Simulation summary

When Al₈NP₇ [No. 115] (at 1.5 GPa) is calculated with DFT (PBEsol) (remark: without LO-TO splitting), the top zone-centre optical mode is 552 cm⁻¹.

When YScCSe [No. 187] is calculated with HSE06 hybrid DFT, the formation energy per atom is -1.35 eV/atom.

We ran HSE06 hybrid DFT on MgSc₃Mn₂ [No. 123] (remark: doubtful: it relaxed to a cell whose proportions differ from the given one's by over 8%; without LO-TO splitting) and found that its top zone-centre optical mode is 255 cm⁻¹.

When In₃Al₂NSb₄ [No. 160] is calculated with DFT (PBEsol), the volume per atom is 28.2 Å³/atom.

We ran MACE-MPA-0 (machine-learned potential) on Ga₃BP₄ [No. 160] and found that its isotropic shear modulus μ (Hill approximation) is 41.64 GPa, its VRH-averaged elastic modulus E is 107.7 GPa, its elastic tensor component C11 is 142.2 GPa, its elastic tensor component C12 is 61.62 GPa, its elastic tensor component C13 is 49.70 GPa and its elastic tensor component C33 is 176.8 GPa.

When Ag₃Sc₂InSe₆ [No. 12] is calculated with HSE06 hybrid DFT, the E_mix (ref. AgScSe₂ and AgInSe₂, both R3̄m) is 15.60 meV per atom and the orientationally averaged effective hole mass (harmonic average) is 0.455 mₑ.

When GeSi₇ [No. 35] (in the SnSi₇ lattice) is calculated with HSE06 hybrid DFT, the theoretical energy gap is 0.58 eV.

When Rb₂SeBr₄ [No. 139] is calculated with SG4, the orientationally averaged effective hole mass (harmonic average) is 5.440 mₑ, the isotropic shear modulus μ (Hill approximation) is 5.03 GPa, the VRH-averaged elastic modulus E is 12.51 GPa, the elastic tensor component C11 is 15.84 GPa and the elastic tensor component C12 is 3.97 GPa.